Calculated properties

r²SCAN run on amorphous InGaZnO4 of low density (5.24 g/cm³), O atom (bonded to 3 In and 1 Ga; 3.39 Å from the defect) at interstitial H (charge -1; as H on metal; nearest metals Ga at 1.6 Å, Ga at 1.8 Å, Ga at 2.6 Å, Zn at 2.7 Å and Zn at 3.4 Å) (remark: such values missed their lab check; a learned potential made the glass; usually not the lowest form at this charge) finished: ¹⁷O quadrupole coupling C_Q (eQV_zz/h) = 2.14 MHz, EFG tensor asymmetry = 0.28